Simulation summary

Q: What does r²SCAN give for Sb-doped rutile GeO2 (P42/mnm) with 2.08% of the Ge sites substituted (7.5×10²⁰ cm⁻³) (periodic dopants in charge state q = 0, undoped lattice parameters from r2SCAN, w/o SOC) (remark: not checked against measurements)?
A: The Fermi level relative to the conduction band minimum of the undoped host at the same electron concentration with a jellium background is 0.897 eV.

Task: estimate the HSE06 on r2SCAN geometries result for ZnO:Bi (P63mc, [Bi] = 1.2×10²¹ cm⁻³, 2.78% of Zn sites) (periodic dopants in charge state q = 0, undoped lattice parameters from r2SCAN, w/o SOC) (remark: not checked against measurements).
Answer: penetration of the Fermi level into the conduction band 0.924 eV

Q: What does HSE06 on r2SCAN geometries give for wurtzite CdS (P63mc) with Br on 2.78% of the S sites (5.5×10²⁰ cm⁻³) (periodic array of neutral dopants, at the undoped r2SCAN+rVV10 lattice, no spin-orbit coupling) (remark: not checked against measurements)?
A: The Fermi level relative to the conduction band minimum of the undoped host at the same electron concentration with a jellium background is 0.972 eV.

Task: estimate the TASK on r2SCAN geometries result for CdTe (F-43m) with I on 6.25% of the Te sites (9.0×10²⁰ cm⁻³) (periodic array of neutral dopants, at the undoped r2SCAN+rVV10 lattice, no spin-orbit coupling) (remark: not checked against measurements; the sampled k-points may miss some valleys).
Answer: Fermi level relative to the conduction band minimum of the undoped host at the same electron concentration with a jellium background 1.040 eV